Computed values

Q: What does r2SCAN+rVV10 with HSE06 band edges give for an arsenic-on-sulfur antisite in orpiment (As2S3) (site 4e at 0.06 0.71 0.12) (remark: further charges may be stable)?
A: The unpaired electron number in the q = +3 state is 0.00, the unpaired electron number in the q = +1 state is 0.00, the unpaired electron number in the q = 0 state is 1 and the unpaired electron number in the q = -1 state is 0.00.

Q: What does r2SCAN with HSE06 band edges give for hydrogen at an interstitial site in Cu2InBSe4 (space group I-4) (in the growth that favours it most)?
A: The E_f(q = +1, EF = E_VBM) is 1.02 eV and the E_f(q = -1, EF = E_VBM) is 2.35 eV.

Task: estimate the DFT (r2SCAN) result for Ca2Ir2InSn3(010) surface (space group Cm) (top layer Ca2Ir2InSn3, then Ca2Ir2InSn3).
Answer: vacuum work function 4.0 eV

Q: What does r2SCAN+U give for Sr2MoO4(010) surface (space group Pbca) (top layer O, then Sr, from the bulk band edges)?
A: The ionisation energy is 2.4 eV.

Q: What does DFT (r2SCAN) give for the (0001) surface of MgInAlF6 (space group P312) (ending in half a plane of In over 3 F, from the bulk band edges)?
A: The ionisation energy is 6.2 eV.

Q: What does r2SCAN with HSE06 band edges give for molybdenum at the arsenic position in Hg2(AsO4)F (space group C2/c) (in equilibrium with the phases into which the crystal would decompose)?
A: The E_f(q = +1, EF = E_VBM) is -1.19 eV, the E_f(q = 0, EF = E_VBM) is 0.99 eV and the E_f(q = -1, EF = E_VBM) is 3.75 eV.

Q: What does DFT (r2SCAN) give for Ti2Cu3(101) surface (space group I4/mmm) (top layer half a layer of Cu, then Cu and Ti)?
A: The mean in-plane tensile surface stress is 1.7 N/m.

Task: estimate the DFT (r2SCAN) result for Co9Si4B2(100) surface (space group I-42m) (top layer 2 Co, then 2 Si).
Answer: displacement of surface cobalt atoms away from the middle of the slab -0.11 Å

Q: What does r2SCAN+rVV10 with HSE06 band edges give for a copper-on-niobium antisite in AgCu2NbSe4 (space group P-42m)?
A: The unpaired electron number in the q = +1 state is 1, the unpaired electron number in the q = 0 state is 2, the unpaired electron number in the q = -1 state is 3 and the unpaired electron number in the q = -2 state is 2.

Task: estimate the r2SCAN+rVV10 with HSE06 band edges result for H vacancy in C10H14N8O4S2 (space group P21/c) (site 4e at 0.43 0.11 0.42, in equilibrium with the phases into which the crystal would decompose).
Answer: formation energy for EF in the middle of the band gap 1.06 eV

Q: What does r2SCAN with HSE06 band edges give for lithium at the calcium position in double perovskite Ca3WO6 (site 2a at 0 0 0) (remark: further charges may be stable)?
A: The FWHM at 300 K of the luminescence from electron capture by a centre of charge 0 is 0.72 eV.

Q: What does r2SCAN with HSE06 band edges give for interstitial O in zircon-type ScAsO4 (space group I41/amd) (remark: further charges may be stable)?
A: The unpaired electron number in the q = +3 state is 1, the unpaired electron number in the q = +2 state is 2, the unpaired electron number in the q = +1 state is 1, the unpaired electron number in the q = 0 state is 0.00 and the unpaired electron number in the q = -2 state is 0.00.

Task: estimate the r2SCAN with HSE06 band edges result for P on Si's site in thortveitite (Sc2Si2O7) (space group C2/m) (in the growth that favours it most).
Answer: formation energy for EF in the middle of the band gap -0.34 eV

Task: estimate the r2SCAN+rVV10 with HSE06 band edges result for the thulium self-interstitial in CsTmS2 (space group R-3m) (in the growth that favours it most).
Answer: formation energy for EF in the middle of the band gap 1.70 eV

Q: What does r2SCAN+rVV10 with HSE06 band edges give for zirconium at the yttrium position in RbYS2 (space group R-3m) (in the growth that favours it most) (remark: further charges may be stable)?
A: The E_f(q = +1, EF = E_VBM) is -2.14 eV, the E_f(q = 0, EF = E_VBM) is 0.37 eV and the E_f(q = -1, EF = E_VBM) is 3.76 eV.

Q: What does hybrid DFT (HSE06) give for Al on Zr's site next to N on O's site in monoclinic ZrO2 (space group P21/c) (remark: the host may rearrange around Al_Zr–N_O(0))?
A: The association energy for Al_Zr[1-] + N_O[1+] → (Al_Zr-N_O)[0] (> 0 is attractive) is 1.24 eV.

Task: estimate the DFT (r2SCAN) result for a neutral copper vacancy in AgCuGa2O4 (space group P-6m2) (Cu-rich).
Answer: energy of formation 0.8 eV

Q: What does r2SCAN+U give for perovskite NdTiO3(100) surface (top layer 2 O, then Nd)?
A: The γ_surf is 1.3 J/m².

Task: estimate the r2SCAN+rVV10 with HSE06 band edges result for F on S's site in rock-salt SrS (space group Fm-3m).
Answer: charge-state transition level (1+/0) referenced to the VBM 3.39 eV and charge-state transition level (1+/0) under the CBM 0.05 eV

Task: estimate the r2SCAN+rVV10 with HSE06 band edges result for a tellurium vacancy in BaTe (space group P6_3/mmc) (in the growth that favours it most) (remark: further charges may be stable).
Answer: E_f(q = +2, EF = E_VBM) -2.13 eV, E_f(q = +1, EF = E_VBM) -1.20 eV and E_f(q = 0, EF = E_VBM) 0.67 eV

Task: estimate the r2SCAN with HSE06 band edges result for La on Ba's site in Ba2SrO3 (space group Immm) (remark: further charges may be stable).
Answer: charge-state transition level (1+/0) referenced to the VBM 3.54 eV and charge-state transition level (1+/0) under the CBM 0.00 eV

Task: estimate the DFT (r2SCAN) result for a neutral molybdenum vacancy in ZrMo2O8 (space group Pmn2_1) (site 2a at 0 0.55 0.68, Mo-rich).
Answer: ΔM_tot 0.0 μB

Q: What does r2SCAN with HSE06 band edges give for a boron vacancy in Sr6YAl(BO3)6 (space group R-3)?
A: The charge-state transition level (2+/1+) referenced to the VBM is 0.95 eV, the charge-state transition level (2+/1+) under the CBM is 5.87 eV, the charge-state transition level (1+/0) referenced to the VBM is 2.08 eV, the charge-state transition level (1+/0) under the CBM is 4.74 eV, the charge-state transition level (0/1-) referenced to the VBM is 2.40 eV and the charge-state transition level (0/1-) under the CBM is 4.42 eV.

Task: estimate the hybrid DFT (HSE06) result for nitrogen at an interstitial site complexed with silicon at the hafnium position in monoclinic HfO2 (remark: the host may rearrange around Si_Hf–N_i(-3)).
Answer: charge-state transition level (1-/3-) referenced to the VBM 3.65 eV and charge-state transition level (1-/3-) under the CBM 2.04 eV